Simulation summary

With DFT-PBE, we obtain for AlScGe (Cmcm, No. 63) a magnetic moment of 0.0 μB per atom.
With DFT-r2SCAN, we obtain for AuTm₄N₃ (Cmcm, No. 63) (remark: 4f moments left out; the magnetic order is undecided) a magnetic moment of 0.0 μB per atom.